Simulation summary

With TPSS, we obtain for an Ir_Mg center in rock-salt MgSe (1 in 16) (remark: doubtful: it includes the strain energy of another functional's geometry) a substitution energy of 4.74 eV.

With AM05, we obtain for a Sb_S center (site 2 of 2) in CdHgS2 [No. 26] (1 in 16) (remark: doubtful: it includes the strain energy of another functional's geometry) a substitution energy of 2.27 eV.

With PET-OMat-S (machine-learned potential), we obtain for an In_Cd center (site 3 of 3) in MgCd7Te8 [No. 121] (1 in 14) a substitution energy of 0.52 eV.

Calculations on a Tl_Ga center in Hf4ZnGa [No. 124] (1 in 4) with r2SCAN+SOC (remark: doubtful: it includes the strain energy of another functional's geometry) yield a substitution energy of 1.65 eV.

Calculations on a B_C center (next to 6 Hf) in Hf2Ti3Al2C3 [No. 160] (1 in 12) with PET-MAD-S 1.6 (machine-learned potential) yield a substitution energy of 1.55 eV.

With HSE06, we obtain for a Zr_La center (site 3 of 3) in BaLa5Sb6 [No. 12] (1 in 15) a substitution energy of 1.13 eV.

Calculations on Ga substituting for Si in Ti4Si2CN [P-3m1] (1 in 8) with PBEsol yield a substitution energy of 0.13 eV.

With PET-OMat-S (machine-learned potential), we obtain for a Ge_Al center (next to 12 Sc) in Sc5Al3 [No. 12] (1 in 12) a substitution energy of -0.56 eV.

With MS-B86bl, we obtain for an Au_Ni center in HfNiSi2 [No. 129] (1 in 8) (remark: doubtful: it includes the strain energy of another functional's geometry) a substitution energy of 1.31 eV.

Calculations on Sb substituting for Ge (site 2 of 3) in Ge5Te6 [C2/m] (1 in 15) with LDA (remark: doubtful: it includes the strain energy of another functional's geometry) yield a substitution energy of 0.00 eV.

With MACE-MPA-0 (machine-learned potential), we obtain for a Sb_S center (site 1 of 6) in NbWMoS6 [No. 156] (1 in 24) (remark: doubtful: it includes the strain energy of another functional's geometry) a substitution energy of 1.43 eV.

Calculations on Ca substituting for Hf in Co2HfSi2 [I4/mmm] (1 in 5) with HSE06 yield a substitution energy of 1.21 eV.

With r2SCAN+rVV10, we obtain for a Pt_Co center in CaRuCoSi2 [No. 119] (1 in 5) a substitution energy of -1.57 eV.

Calculations on a Sb_Ti center in NiAs-type TiS (1 in 18) with LDA (remark: doubtful: it includes the strain energy of another functional's geometry) yield a substitution energy of 5.93 eV.

Calculations on a Cs_Ba center in scheelite-type BaWO4 [No. 88] (1 in 4) with HSE06 yield a substitution energy of 6.60 eV.

With PET-OMat-S (machine-learned potential), we obtain for a C_N center (next to 3 Cr and 3 Nb) in Cr2NbMoN4 [No. 156] (1 in 16) a substitution energy of 1.06 eV.

With HSE06, we obtain for P substituting for Se in La2AsSe [P4/mmm] (1 in 8) (remark: doubtful: it includes the strain energy of another functional's geometry) a substitution energy of 0.68 eV.

Calculations on a Mo_Hf center in hexagonal HfB2 (1 in 8) with HSE06 yield a substitution energy of 2.43 eV.

Calculations on Cl substituting for S in Zn3SSe2 [Cc] (1 in 6) with LDA (remark: doubtful: it includes the strain energy of another functional's geometry) yield a substitution energy of 1.67 eV.

With LDA, we obtain for a Br_Se center (site 4 of 4) in Pt5PdSe12 [No. 12] (1 in 24) (remark: doubtful: it includes the strain energy of another functional's geometry) a substitution energy of -0.01 eV.

With LDA, we obtain for a Br_O center (site 1 of 3) in YCrO4F [No. 12] (1 in 16) (remark: doubtful: it includes the strain energy of another functional's geometry) a substitution energy of 2.34 eV.

Calculations on an Y_Zr center in ZrIr2In [No. 123] (1 in 8) with PET-OMAD-S (machine-learned potential) yield a substitution energy of -0.06 eV.

With r2SCAN+rVV10, we obtain for a Sb_As center (site 1 of 2) in Hf2As [No. 157] (1 in 9) a substitution energy of 1.74 eV.

With mBEEF, we obtain for a Ru_Sn center in ilmenite-type CaSnO3 (1 in 8) (remark: doubtful: it includes the strain energy of another functional's geometry) a substitution energy of 2.54 eV.